At the r²SCAN level, CrMn2Zn [P4/mmm] shows a Cr 3d PDOS per atom integrated over occupied states of 5.1, an EF-referenced center of mass of the occupied Cr 3d partial DOS of -2.75 eV, a Mn 3d PDOS per atom integrated over occupied states of 5.6, an EF-referenced center of mass of the occupied Mn 3d partial DOS of -3.32 eV, a Zn 3d PDOS per atom integrated over occupied states of 9.9 and an EF-referenced center of mass of the occupied Zn 3d partial DOS of -7.60 eV. According to r²SCAN+rVV10, hexagonal BiAg [P63/mmc] has an Ag 4d PDOS per atom integrated over occupied states of 9.8, an EF-referenced center of mass of the occupied Ag 4d partial DOS of -5.24 eV, a Bi 6s PDOS per atom integrated over occupied states of 1.9, an EF-referenced center of mass of the occupied Bi 6s partial DOS of -11.11 eV, a Bi 6p PDOS per atom integrated over occupied states of 3.4 and an EF-referenced center of mass of the occupied Bi 6p partial DOS of -2.90 eV. At the r²SCAN level, monoclinic CeLi2Cs2O4 [C2/m] shows a Cs 5p PDOS per atom integrated over occupied states of 5.9, a normalized first moment of the occupied Cs 5p projected density of states about the VBM of -7.87 eV, a Ce 5d PDOS per atom integrated over occupied states of 1.5, a normalized first moment of the occupied Ce 5d projected density of states about the VBM of -1.91 eV, a Ce 4f PDOS per atom integrated over occupied states of 0.9 and a normalized first moment of the occupied Ce 4f projected density of states about the VBM of -0.68 eV. At the r²SCAN+rVV10 level, monoclinic C6H4CdN6O8Pb2 [C2/c] shows a Pb 6s PDOS per atom integrated over occupied states of 1.9, a normalized first moment of the occupied Pb 6s projected density of states about the VBM of -5.04 eV, a Pb 6p PDOS per atom integrated over occupied states of 1.0, a normalized first moment of the occupied Pb 6p projected density of states about the VBM of -3.07 eV, a Cd 4d PDOS per atom integrated over occupied states of 10 and a normalized first moment of the occupied Cd 4d projected density of states about the VBM of -6.47 eV. At the r²SCAN+rVV10 level, monoclinic Al2Rb3As3 [P21/m] shows a Rb 4p PDOS per atom integrated over occupied states of 6.0, a normalized first moment of the occupied Rb 4p projected density of states about the VBM of -11.89 eV, an Al 3p PDOS per atom integrated over occupied states of 1.8, an As 4s PDOS per atom integrated over occupied states of 1.6, a normalized first moment of the occupied As 4s projected density of states about the VBM of -9.70 eV and an As 4p PDOS per atom integrated over occupied states of 4.3. According to r²SCAN, triclinic ZnRb2Si3O8 [P1] has an O 2p PDOS per atom integrated over occupied states of 5.2 and a normalized first moment of the occupied O 2p projected density of states about the VBM of -2.85 eV. At the r²SCAN level, Sr2CmNbO6 [P21/c] shows a Cm 6d electron count per atom (filled states) of 1.3, an occupied Cm 6d band center relative to the VBM of -3.32 eV, a Cm 5f electron count per atom (filled states) of 7.1, an occupied Cm 5f band center relative to the VBM of -0.84 eV, a Nb 4d PDOS per atom integrated over occupied states of 2.5 and a normalized first moment of the occupied Nb 4d projected density of states about the VBM of -4.28 eV. At the r²SCAN+rVV10 level, orthorhombic NpSr2S4 [Pbam] shows a Np 6d PDOS per atom integrated over occupied states of 2.3, a Np 5f PDOS per atom integrated over occupied states of 3.9, a normalized first moment of the occupied Np 5f projected density of states about the VBM of -0.98 eV, a S 3p PDOS per atom integrated over occupied states of 5.0 and a normalized first moment of the occupied S 3p projected density of states about the VBM of -2.26 eV. According to r²SCAN, tetragonal SnIr4Sr2Sb3 [P-4m2] has a Sb 5s PDOS per atom integrated over occupied states of 1.6, an EF-referenced center of mass of the occupied Sb 5s partial DOS of -10.48 eV, a Sb 5p PDOS per atom integrated over occupied states of 3.5 and an EF-referenced center of mass of the occupied Sb 5p partial DOS of -4.29 eV. At the r²SCAN level, orthorhombic Al6Ni [Cmcm] shows a Ni 3d PDOS per atom integrated over occupied states of 8.9, an EF-referenced center of mass of the occupied Ni 3d partial DOS of -3.02 eV, an Al 3p PDOS per atom integrated over occupied states of 2.1 and an EF-referenced center of mass of the occupied Al 3p partial DOS of -4.65 eV. At the r²SCAN level, BaAu4Zn6 [P-6m2] shows a Ba 5p PDOS per atom integrated over occupied states of 6.0, an EF-referenced center of mass of the occupied Ba 5p partial DOS of -13.38 eV, an Au 5d PDOS per atom integrated over occupied states of 9.8, an EF-referenced center of mass of the occupied Au 5d partial DOS of -4.94 eV, a Zn 3d PDOS per atom integrated over occupied states of 10 and an EF-referenced center of mass of the occupied Zn 3d partial DOS of -7.52 eV. At the r²SCAN level, monoclinic Ga3Sr3Si [C2/m] shows a Ga 4s PDOS per atom integrated over occupied states of 1.4, an EF-referenced center of mass of the occupied Ga 4s partial DOS of -5.87 eV, a Ga 4p PDOS per atom integrated over occupied states of 2.6, an EF-referenced center of mass of the occupied Ga 4p partial DOS of -1.94 eV, a Si 3p PDOS per atom integrated over occupied states of 3.2 and an EF-referenced center of mass of the occupied Si 3p partial DOS of -3.12 eV. At the r²SCAN level, orthorhombic LuGd2SbO7 [Imma] shows a Lu 4f PDOS per atom integrated over occupied states of 14, a normalized first moment of the occupied Lu 4f projected density of states about the VBM of -1.63 eV, a Sb 5s PDOS per atom integrated over occupied states of 0.7, a normalized first moment of the occupied Sb 5s projected density of states about the VBM of -8.35 eV, a Sb 5p PDOS per atom integrated over occupied states of 1.1 and a normalized first moment of the occupied Sb 5p projected density of states about the VBM of -5.08 eV. According to r²SCAN+rVV10, tetragonal CdKRbCl4 [I4mm] has a Rb 4p PDOS per atom integrated over occupied states of 6.0, a normalized first moment of the occupied Rb 4p projected density of states about the VBM of -8.69 eV, a K 3p PDOS per atom integrated over occupied states of 6.0, a normalized first moment of the occupied K 3p projected density of states about the VBM of -11.68 eV, a Cd 4d PDOS per atom integrated over occupied states of 10 and a normalized first moment of the occupied Cd 4d projected density of states about the VBM of -6.53 eV. According to r²SCAN, orthorhombic InAu3Ba4 [Pmm2] has an In 5p PDOS per atom integrated over occupied states of 2.9 and an EF-referenced center of mass of the occupied In 5p partial DOS of -1.34 eV. According to r²SCAN+rVV10, C18H18O4 [P-1] has a C 2p PDOS per atom integrated over occupied states of 2.8, a normalized first moment of the occupied C 2p projected density of states about the VBM of -5.02 eV, a H 1s PDOS per atom integrated over occupied states of 0.7, a normalized first moment of the occupied H 1s projected density of states about the VBM of -5.64 eV, an O 2p PDOS per atom integrated over occupied states of 4.5 and a normalized first moment of the occupied O 2p projected density of states about the VBM of -3.97 eV.